Computed values

r2SCAN+rVV10 gives sphalerite-type GaN with Li and Nb occupying 4.17% and 4.17% of the cation sublattice, respectively (zero external stress, random alloy modelled by one Ga44Li2Nb2N48 SQS) an effective coordination number of Ga of 3.9, a mean bond length at Ga sites of 1.944 angstrom, an effective coordination number of Nb of 3.9, a mean bond length at Nb sites of 1.945 angstrom, an effective coordination number of Li of 3.7 and a mean bond length at Li sites of 2.008 angstrom. TASK on r2SCAN geometries predicts that cubic SrTiO3 (Pm-3m) containing 1.0×10²¹ cm⁻³ substitutional H on O sites (2.08% site fraction) (periodic neutral impurities, r2SCAN lattice of the undoped host, spin-orbit coupling neglected) (remark: not checked against measurements) has a Fermi level relative to the conduction band minimum of the undoped host at the same electron concentration with a jellium background of 0.140 eV.